First-principles data

Q: What does LAK ΔSCF on r2SCAN geometries give for a hydroxyl's O at an O vacancy holding two H (charge +2) in amorphous gallium zinc oxide with an atomic Ga:Zn ratio of 2:1 (remark: a learned potential made the glass; without the cell's charged background, about 0.2 eV higher per unit of positive charge; some sites include a lasting rearrangement of the glass)?
A: The O 1s core-level shift (CLS) averaged over 8 sites and referenced to the mean O binding energy in the defect-free film is 1.90 eV, the O 1s core-level shift (CLS) from the mean O 1s BE of the defect-free film, minimum across 8 sites is 0.78 eV and the O 1s binding energy minus its mean over O atoms in the defect-free film, highest of 8 sites is 2.31 eV.

Task: estimate the HISS result for a Pt_In center in zincblende InP (net magnetization 3 μB (q = 0), 2 μB (q = -1)) (remark: the spin is unsure; such values missed their lab check).
Answer: vertical photoluminescence energy for electron capture at charge 0 0.57 eV, E_abs for electron photoemission to the conduction band from q = -1 (vertical) 1.02 eV, vertical emission energy for radiative hole capture at charge state -1 0.71 eV and vertical excitation energy from the VBM to the defect level, initial charge state 0 1.16 eV

Task: estimate the rev-vdW-DF2 result for AlH(CH3)2 on the Al/Sc-terminated (111) facet of Al3Sc after preadsorption of 3.0 Cp rings per nm² (slab area 2.03 × 10⁻¹⁴ cm² per cell) (remark: this method missed its lab check on clean surfaces; the surface itself rearranges; an adsorbed state may be short-lived; may include a further rebuilding of the surface; the clean surface's cell may differ in width).
Answer: change in adsorbate binding energy from the clean surface (positive = weakened, negative = strengthened) 0.34 eV

Q: What does r²SCAN give for diffusion of interstitial sulfur in Ni2Al3 in P-3m1 (S displacing Ni from its lattice site at rest, top saddle point for migration within (001), 5 Ni + 4 Al neighbours, Al host atoms off their ideal sites)?
A: The vibrational quantum of S for the lower of two modes orthogonal to the reaction coordinate (rigid host) is 23 meV and the higher vibrational energy ħω of S perpendicular to the migration path (host atoms fixed) is 32 meV.

Q: What does PBEsol give for diffusion of the pair of substitutional Pd and a vacancy on Ni sites in bulk CsCl-type NiAl (remark: not checked against measurements)?
A: The migration energy is 2.59 eV.

Task: estimate the HISS result for the (Be_Ga + Zn_Ga) complex in hexagonal GaN (net magnetization 1 μB (q = +1), 0 μB (q = 0)) (remark: one charge is never the lowest (negative U)).
Answer: ΔQ in the one-dimensional configuration coordinate diagram (+1/0) 1.97 amu^½ Å and maximum atomic displacement between charge states +1 and 0 0.17 Å

Task: estimate the DD-PBE0 on HSE06 geometries result for an Ir_i center in 4H-SiC (4H polytype, charge 0, spin 1/2, about C1 symmetry, nucleus: C with 4 Si at 1.82 to 1.90 Å, 2.84 Å from the atom with the most spin).
Answer: ¹³C Fermi contact term a 18.1 MHz, b(¹³C) (where A∥ = a + 2b) 2.98 MHz and Voronoi spin population of the atom 0.027 electrons

Task: estimate the r²SCAN result for an O vacancy with added N near the interface of amorphous Al2O3 on bixbyite In2O3(001) (7.3 Å into the bixbyite In2O3 from interface 1) (remark: one site in one model; a lower electronic state wasn't relaxed; the defect moves or rebonds away from this site; an unsure charge correction; the same calculation in HSE06 missed its lab check).
Answer: E(+5/+4) − EV in bixbyite In2O3 0.22 eV

Q: What does optB88-vdW//rev-vdW-DF2 give for CH3CH(CH3)OH* → CH3CH(CH3)O* + H* on Ru(0001) already carrying 4.9 × 10¹⁴ C2H5/cm² (slab area 1.02 × 10⁻¹⁴ cm² per cell) (remark: the same calculation in rev-vdW-DF2 missed its lab check on clean surfaces' barriers; the layer has a lower arrangement that the search missed; the search may have missed a lower arrangement of the layer; any barrier to entering the layer is left out)?
A: The transition-state level on the energy profile, with the gas-phase reactant as zero is -0.04 eV.

Task: estimate the optB88-vdW//rev-vdW-DF2 result for the reaction Cu(P(CH3)3)(acac)* + H* → Cu(P(CH3)3)* + Hacac* on Al/Cu-terminated η2-CuAl(001) (axes b < c < a) (Hacac: acetylacetone (enol), acac: acetylacetonate) (remark: this method puts whole depositions too far uphill).
Answer: reaction energy with each species adsorbed separately -0.33 eV

Q: What does ωB97X-D3(BJ) give for the reactant complex of the gas-phase protolysis MoBr4 + (CH3)3CNH2 → Mo((CH3)3CNH)Br3 + HBr (triplet)?
A: The H–Br distance (bond formed in the reaction) is 2.69 Å and the hydrogen-bromine bond order from Mayer analysis for the bond that the reaction forms is 0.00.

Q: What does HSE06 give for the oxygen vacancy with adjacent nitrogen substitution (2 N for 2 O) close to the interface of amorphous SiO2 on amorphous InGaZnO4 (model 2) (d_int = 2.3 Å (in a-InGaZnO4, from interface #1)) (remark: one site in one model; involves a charge at which two N have bonded as N2 or its anion; the defect moves or rebonds away from this site; its depth differs with its charge)?
A: The integrated spin density in charge state +5 is 1 μ_B and the largest Hirshfeld-projected spin on any one atom, an In atom, charge state +5 is 0.51 μ_B.